r²SCAN+rVV10 gives a surface Si atom (bonded to 3 Co and 3 Si, and to Cl of the adsorbate; 0.1 Å below the adsorbate-free surface's top heavy atom) beside reacted AlMe2Cl (split into CH3AlCl (on Co and Si) and CH3 (on Si)) on bare CoSi₂(111) slab whose topmost trilayer is Si–Co–Si (coverage = 0.91/nm2) (remark: other products may be lower) a length of the shortest silicon–cobalt bond of 2.24 Å, a maximum bond distance r_max(Si–Co) of 2.27 Å, a shortest Si–Si bond of 2.57 Å, a maximum bond distance r_max(Si–Si) of 2.58 Å and a bond length between surface Si and adsorbate Cl of 2.38 Å.